{"compound": "a-InZnO (In:Zn = 2:1)", "system": "O atom (bonded to 3 In and 1 Zn; 2.63 Å from the defect) at an O vacancy with one H 3.7 Å away (charge -1; as H on metal; the missing O was bonded to 1 In and 2 Zn; the metals nearest to the vacant site are Zn at 1.7 Å, In at 1.8 Å, Zn at 1.8 Å, Zn at 3.0 Å and In at 3.4 Å)", "method": "LAK on r2SCAN geometries", "remark": "such values missed their lab check; a learned potential made the glass; it may ionize in a larger cell; metals trap two of the electrons, and in HSE06 such forms are almost never as stable as charge +1", "quadrupole coupling C_Q of ¹⁷O [MHz]": -2.41}
{"compound": "In-Ga-Zn oxide (amorphous, 3:2:1 metal atomic ratio)", "system": "O atom (bonded to 1 Ga and 2 Zn; 3.80 Å from the defect) at an O vacancy holding two H (charge +2; as one H on metal and a hydroxyl; the missing O was bonded to 2 In and 1 Ga; nearest metals In at 2.0 Å, In at 2.1 Å, Ga at 2.8 Å, Ga at 3.0 Å and Ga at 3.4 Å)", "method": "DFT (r2SCAN)", "remark": "such values missed their lab check; a learned potential made the glass", "quadrupole coupling C_Q of ¹⁷O [MHz]": 5.45, "field-gradient asymmetry η": 0.57}
{"compound": "a-InZnO (In:Zn = 5:1)", "system": "O atom (bonded to 4 In at 2.08 to 2.27 Å), pristine, quenched model 4", "method": "r2SCAN with semicore states", "remark": "such values missed their lab check; a learned potential made the glass", "quadrupole coupling C_Q of ¹⁷O [MHz]": -1.97}
{"compound": "a-InGaO (In:Ga = 1:1)", "system": "O atom (bonded to 3 Ga; 3.10 Å from the defect) at interstitial H (charge +1; as a hydroxyl; nearest metals Ga at 2.3 Å, Ga at 2.5 Å, In at 2.7 Å, In at 2.8 Å and Ga at 3.3 Å)", "method": "DFT (r2SCAN)", "remark": "such values missed their lab check; a learned potential made the glass; includes a lasting rearrangement of the glass", "quadrupole coupling C_Q of ¹⁷O [MHz]": 5.13, "field-gradient asymmetry η": 0.58}
{"compound": "In2O3 in the amorphous phase", "system": "O atom (neighbours In at 2.15 Å (which has 5 O), In at 2.16 Å (6 O), In at 2.18 Å (6 O), In at 2.42 Å (5 O); 2.75 Å from the defect) at an O vacancy (charge 0; the missing O was bonded to 4 In; nearest metals In at 1.8 Å, In at 1.9 Å, In at 2.2 Å, In at 2.9 Å and In at 3.5 Å)", "method": "LAK on r2SCAN geometries", "remark": "such values missed their lab check; a learned potential made the glass; it may ionize in a larger cell", "quadrupole coupling C_Q of ¹⁷O [MHz]": -2.31, "field-gradient asymmetry η": 0.60}
{"compound": "In-Ga-Zn oxide (amorphous, 1:4:1 metal atomic ratio)", "system": "O atom (bonded to 2 In and 1 Ga; 3.90 Å from the defect) at interstitial H (charge -1; as a hydroxyl; nearest metals Ga at 2.4 Å, Ga at 2.5 Å, In at 2.5 Å, Ga at 3.3 Å and Ga at 3.5 Å)", "method": "DFT (r2SCAN)", "remark": "such values missed their lab check; a learned potential made the glass; the structure isn't a minimum in HSE06; metals trap two of the electrons, and in HSE06 such forms are almost never as stable as charge +1; includes a lasting rearrangement of the glass", "quadrupole coupling C_Q of ¹⁷O [MHz]": 4.94, "field-gradient asymmetry η": 0.19}
{"compound": "a-GaZnO (Ga:Zn = 1:1)", "system": "O atom (bonded to 4 Zn; 3.25 Å from the defect) at interstitial H (charge -1; as a hydroxyl; nearest metals Zn at 2.3 Å, Zn at 2.4 Å, Ga at 2.6 Å, Zn at 2.9 Å and Ga at 2.9 Å)", "method": "HSE06 on r2SCAN geometries", "remark": "such values missed their lab check; a learned potential made the glass; metals trap two of the electrons; includes a lasting rearrangement of the glass", "quadrupole coupling C_Q of ¹⁷O [MHz]": -2.99}
{"compound": "a-InZnO (In:Zn = 1:2)", "system": "O atom (bonded to 2 In and 1 Zn; to 2 In and 2 Zn without the defect; 1.61 Å from the defect) at interstitial H (charge +1; as a hydroxyl; nearest metals Zn at 2.3 Å, In at 2.7 Å, Zn at 2.8 Å, In at 2.9 Å and Zn at 3.0 Å)", "method": "DFT (r2SCAN)", "remark": "such values missed their lab check; a learned potential made the glass; includes a lasting rearrangement of the glass", "quadrupole coupling C_Q of ¹⁷O [MHz]": 3.44, "field-gradient asymmetry η": 0.41}
{"compound": "a-InZnO (In:Zn = 1:3)", "system": "O atom (bonded to 1 In and 3 Zn; 2.22 Å from the defect) at an O vacancy with one H 2.4 Å away (charge -1; as H on metal; the missing O was bonded to 1 In and 3 Zn; the metals nearest to the vacant site are In at 1.7 Å, Zn at 1.8 Å, Zn at 2.0 Å, Zn at 2.3 Å and In at 3.3 Å)", "method": "HSE06 on r2SCAN geometries", "remark": "such values missed their lab check; a learned potential made the glass; it may ionize in a larger cell; metals trap two of the electrons, and in HSE06 such forms are almost never as stable as charge +1", "quadrupole coupling C_Q of ¹⁷O [MHz]": -1.82}
{"compound": "InGaZnO4 in the amorphous phase", "system": "O atom (bonded to 2 In and 1 Ga; 3.67 Å from the defect) at interstitial H (charge -1; as a hydroxyl; nearest metals Ga at 2.6 Å, Ga at 2.7 Å, In at 2.9 Å, Ga at 3.0 Å and Ga at 3.4 Å)", "method": "DFT (r2SCAN)", "remark": "such values missed their lab check; a learned potential made the glass; metals trap two of the electrons, and in HSE06 such forms are almost never as stable as charge +1; includes a lasting rearrangement of the glass", "quadrupole coupling C_Q of ¹⁷O [MHz]": 5.09, "field-gradient asymmetry η": 0.10}
{"compound": "a-GaZnO (Ga:Zn = 1:5)", "system": "O atom (bonded to 2 Ga and 1 Zn; 2.91 Å from the defect) at interstitial H (charge -1; as H on metal; nearest metals Zn at 1.6 Å, Zn at 1.7 Å, Zn at 2.8 Å, Zn at 3.1 Å and Zn at 3.2 Å)", "method": "HSE06 on r2SCAN geometries", "remark": "such values missed their lab check; a learned potential made the glass; usually not the lowest form at this charge; includes a lasting rearrangement of the glass", "quadrupole coupling C_Q of ¹⁷O [MHz]": 5.13}
{"compound": "In-Ga-Zn oxide (amorphous, 1:3:2 metal atomic ratio)", "system": "O atom (bonded to 2 Ga and 1 Zn; 3.38 Å from the defect) at an O vacancy holding two H (charge 0; as two H on metals; the missing O was bonded to 2 Ga and 2 Zn; nearest metals Zn at 1.9 Å, Ga at 2.0 Å, Ga at 2.1 Å, Zn at 2.4 Å and Zn at 3.4 Å)", "method": "DFT (r2SCAN)", "remark": "such values missed their lab check; a learned potential made the glass", "quadrupole coupling C_Q of ¹⁷O [MHz]": 3.93, "field-gradient asymmetry η": 0.77}
{"compound": "a-GaZnO (Ga:Zn = 5:1)", "system": "O atom (bonded to 3 Ga; 2.95 Å from the defect) at an O vacancy with one H 2.2 Å away (charge -1; as H on metal; the missing O was bonded to 2 Ga and 1 Zn; the metals nearest to the vacant site are Ga at 1.6 Å, Ga at 1.7 Å, Zn at 2.4 Å, Ga at 3.0 Å and Ga at 3.1 Å)", "method": "LAK on r2SCAN geometries", "remark": "such values missed their lab check; a learned potential made the glass; metals trap two of the electrons", "quadrupole coupling C_Q of ¹⁷O [MHz]": 4.12}
{"compound": "amorphous In-Ga-Zn oxide (In:Ga:Zn = 2:1:2)", "system": "O atom (bonded to 1 In, 1 Ga and 2 Zn; 3.04 Å from the defect) at an O vacancy holding one H (charge +1; as H on metal; the missing O was bonded to 2 In and 1 Ga; nearest metals In at 2.0 Å, Ga at 2.0 Å, In at 2.1 Å, Ga at 3.2 Å and Zn at 3.6 Å)", "method": "LAK on r2SCAN geometries", "remark": "such values missed their lab check; a learned potential made the glass; includes a lasting rearrangement of the glass; the sign means little, as η is near 1", "quadrupole coupling C_Q of ¹⁷O [MHz]": 2.07}
{"compound": "In-Ga-Zn oxide (amorphous, 2:1:3 metal atomic ratio)", "system": "O atom (bonded to 1 Ga and 3 Zn at 1.87 to 2.20 Å), pristine, quenched model 4", "method": "r2SCAN with semicore states", "remark": "such values missed their lab check; a learned potential made the glass", "quadrupole coupling C_Q of ¹⁷O [MHz]": -2.60}
{"compound": "In-Ga-Zn oxide (amorphous, 1:2:1 metal atomic ratio)", "system": "O atom (bonded to 1 In, 2 Ga and 1 Zn at 1.92 to 2.18 Å), pristine, quenched model 8", "method": "r2SCAN with semicore states", "remark": "such values missed their lab check; a learned potential made the glass", "quadrupole coupling C_Q of ¹⁷O [MHz]": -1.26}
{"compound": "amorphous Ga-Zn oxide (Ga:Zn = 2:1)", "system": "O atom (bonded to 2 Ga and 1 Zn; 2.55 Å from the defect) at an O vacancy (charge 0; the missing O was bonded to 2 Ga and 1 Zn; nearest metals Ga at 1.5 Å, Ga at 1.5 Å, Zn at 2.3 Å, Ga at 2.9 Å and Ga at 3.3 Å)", "method": "HSE06 on r2SCAN geometries", "remark": "such values missed their lab check; a learned potential made the glass", "quadrupole coupling C_Q of ¹⁷O [MHz]": 5.41}
{"compound": "In-Ga-Zn oxide (amorphous, 3:1:1 metal atomic ratio)", "system": "O atom (bonded to 2 In and 1 Ga; to 1 In, 1 Ga and 1 Zn without the defect; 2.50 Å from the defect) at an O vacancy holding two H (charge 0; as two H on metals; the missing O was bonded to 4 In; nearest metals In at 2.1 Å, In at 2.2 Å, In at 2.4 Å, In at 2.6 Å and In at 3.8 Å)", "method": "DFT (r2SCAN)", "remark": "such values missed their lab check; a learned potential made the glass; the structure isn't a minimum in HSE06", "quadrupole coupling C_Q of ¹⁷O [MHz]": 6.07, "field-gradient asymmetry η": 0.31}
{"compound": "amorphous Ga-Zn oxide (Ga:Zn = 1:2)", "system": "O atom (bonded to 2 Ga and 1 Zn at 1.84 to 2.00 Å), defect-free, quenched sample 3", "method": "r2SCAN with semicore states", "remark": "such values missed their lab check; a learned potential made the glass", "quadrupole coupling C_Q of ¹⁷O [MHz]": 5.63}
{"compound": "In-Ga-Zn oxide (amorphous, 5:1:3 metal atomic ratio)", "system": "O atom (bonded to 3 In and 1 Zn; 3.65 Å from the defect) at interstitial H (charge -1; as H on metal; nearest metals Zn at 1.7 Å, Zn at 1.9 Å, In at 2.3 Å, Ga at 2.4 Å and Zn at 3.1 Å)", "method": "DFT (r2SCAN)", "remark": "such values missed their lab check; a learned potential made the glass; usually not the lowest form at this charge; the sign means little, as η is near 1", "quadrupole coupling C_Q of ¹⁷O [MHz]": 2.11, "field-gradient asymmetry η": 0.96}
{"compound": "a-InGaO (In:Ga = 2:1)", "system": "O atom (bonded to 3 In and 1 Ga at 1.97 to 2.31 Å), pristine, quenched model 5", "method": "LAK on r2SCAN geometries", "remark": "such values missed their lab check; a learned potential made the glass", "quadrupole coupling C_Q of ¹⁷O [MHz]": 3.53}
{"compound": "In-Ga-Zn oxide (amorphous, 2:1:1 metal atomic ratio)", "system": "O atom (bonded to 4 In; 3.65 Å from the defect) at interstitial H (charge -1; as a hydroxyl; nearest metals Zn at 2.6 Å, In at 2.7 Å, In at 3.0 Å, In at 3.1 Å and In at 3.1 Å)", "method": "DFT (r2SCAN)", "remark": "such values missed their lab check; a learned potential made the glass; metals trap two of the electrons, and in HSE06 such forms are almost never as stable as charge +1; includes a lasting rearrangement of the glass", "quadrupole coupling C_Q of ¹⁷O [MHz]": 2.08, "field-gradient asymmetry η": 0.68}
{"compound": "Ga2O3 in the amorphous phase", "system": "O atom (bonded to 3 Ga; 2.54 Å from the defect) at an O vacancy (charge 0; the missing O was bonded to 4 Ga; nearest metals Ga at 2.0 Å, Ga at 2.1 Å, Ga at 2.3 Å, Ga at 2.3 Å and Ga at 3.1 Å)", "method": "DFT (r2SCAN)", "remark": "such values missed their lab check; a learned potential made the glass", "quadrupole coupling C_Q of ¹⁷O [MHz]": 4.05, "field-gradient asymmetry η": 0.57}
{"compound": "a-InGaO (In:Ga = 1:2)", "system": "O atom (bonded to 2 In and 1 Ga; 2.77 Å from the defect) at an O vacancy holding one H (charge -1; as H on metal; the missing O was bonded to 2 Ga; nearest metals Ga at 1.4 Å, Ga at 1.7 Å, Ga at 2.6 Å, In at 2.9 Å and In at 3.5 Å)", "method": "HSE06 on r2SCAN geometries", "remark": "such values missed their lab check; a learned potential made the glass; metals trap two of the electrons, and in HSE06 such forms are almost never as stable as charge +1", "quadrupole coupling C_Q of ¹⁷O [MHz]": 5.31}
{"compound": "In-Ga-Zn oxide (amorphous, 1:1:2 metal atomic ratio)", "system": "O atom (bonded to 1 Ga and 2 Zn; 3.44 Å from the defect) at an O vacancy with one H 3.1 Å away (charge -1; as H on metal; the missing O was bonded to 2 Ga and 1 Zn; the metals nearest to the vacant site are In at 1.8 Å, Zn at 2.1 Å, Ga at 2.7 Å, In at 3.0 Å and Ga at 3.1 Å)", "method": "LAK on r2SCAN geometries", "remark": "such values missed their lab check; a learned potential made the glass; it may ionize in a larger cell; metals trap two of the electrons, and in HSE06 such forms are almost never as stable as charge +1", "quadrupole coupling C_Q of ¹⁷O [MHz]": 5.26}
{"compound": "In-Ga-Zn oxide (amorphous, 2:3:1 metal atomic ratio)", "system": "O atom (bonded to 1 In and 2 Ga; 2.30 Å from the defect) at interstitial H (charge +1; as a hydroxyl; nearest metals Ga at 2.4 Å, In at 2.5 Å, Ga at 2.5 Å, Ga at 2.8 Å and Ga at 3.0 Å)", "method": "HSE06 on r2SCAN geometries", "remark": "such values missed their lab check; a learned potential made the glass; includes a lasting rearrangement of the glass", "quadrupole coupling C_Q of ¹⁷O [MHz]": 5.54}
{"compound": "In-Ga-Zn oxide (amorphous, 4:1:1 metal atomic ratio)", "system": "O atom (bonded to 4 In; to 3 In and 1 Ga without the defect; 2.52 Å from the defect) at interstitial H (charge -1; as H on metal; nearest metals Ga at 1.6 Å, In at 2.0 Å, In at 3.1 Å, In at 3.3 Å and In at 3.4 Å)", "method": "HSE06 on r2SCAN geometries", "remark": "such values missed their lab check; a learned potential made the glass; usually not the lowest form at this charge; includes a lasting rearrangement of the glass", "quadrupole coupling C_Q of ¹⁷O [MHz]": -1.60}
{"compound": "a-InGaO (In:Ga = 1:5)", "system": "O atom (bonded to 1 In and 2 Ga; 2.95 Å from the defect) at an O vacancy holding one H (charge -1; as H on metal; the missing O was bonded to 3 Ga; nearest metals Ga at 1.8 Å, Ga at 1.8 Å, Ga at 2.0 Å, Ga at 3.3 Å and Ga at 3.6 Å)", "method": "LAK on r2SCAN geometries", "remark": "such values missed their lab check; a learned potential made the glass; metals trap two of the electrons, and in HSE06 such forms are almost never as stable as charge +1", "quadrupole coupling C_Q of ¹⁷O [MHz]": 5.61}
{"compound": "In-Ga-Zn oxide (amorphous, 1:3:6 metal atomic ratio)", "system": "O atom (bonded to 1 Ga and 2 Zn; 3.07 Å from the defect) at interstitial H (charge -1; as H on metal; nearest metals Zn at 1.6 Å, Zn at 1.7 Å, Zn at 2.8 Å, Zn at 2.8 Å and Ga at 2.9 Å)", "method": "LAK on r2SCAN geometries", "remark": "such values missed their lab check; a learned potential made the glass; usually not the lowest form at this charge; includes a lasting rearrangement of the glass", "quadrupole coupling C_Q of ¹⁷O [MHz]": 4.27}
{"compound": "In-Ga-Zn oxide (amorphous, 3:1:2 metal atomic ratio)", "system": "O atom (bonded to 3 In and 1 Zn; 3.80 Å from the defect) at interstitial H (charge -1; as a hydroxyl; nearest metals Ga at 2.4 Å, Ga at 2.5 Å, In at 2.6 Å, In at 2.7 Å and Zn at 3.2 Å)", "method": "LAK on r2SCAN geometries", "remark": "such values missed their lab check; a learned potential made the glass; it may ionize in a larger cell; metals trap two of the electrons, and in HSE06 such forms are almost never as stable as charge +1", "quadrupole coupling C_Q of ¹⁷O [MHz]": -1.99}
{"compound": "amorphous In-Ga-Zn oxide (In:Ga:Zn = 5:1:6)", "system": "O atom (bonded to 2 In, 1 Ga and 1 Zn; 2.88 Å from the defect) at an O vacancy holding one H (charge +1; as H on metal; the missing O was bonded to 3 In; nearest metals In at 2.1 Å, In at 2.3 Å, In at 2.5 Å, Zn at 3.4 Å and In at 3.5 Å)", "method": "DFT (r2SCAN)", "remark": "such values missed their lab check; a learned potential made the glass", "quadrupole coupling C_Q of ¹⁷O [MHz]": 3.65, "field-gradient asymmetry η": 0.82}
{"compound": "amorphous In-Ga oxide (In:Ga = 3:1)", "system": "O atom (bonded to 1 In and 3 Ga; to 1 In and 2 Ga without the defect; 3.49 Å from the defect) at an O vacancy (charge +2; the missing O was bonded to 2 In and 2 Ga; nearest metals Ga at 2.3 Å, In at 2.3 Å, Ga at 2.4 Å, In at 2.6 Å and Ga at 3.4 Å)", "method": "DFT (r2SCAN)", "remark": "such values missed their lab check; a learned potential made the glass; includes a lasting rearrangement of the glass", "quadrupole coupling C_Q of ¹⁷O [MHz]": 3.38, "field-gradient asymmetry η": 0.63}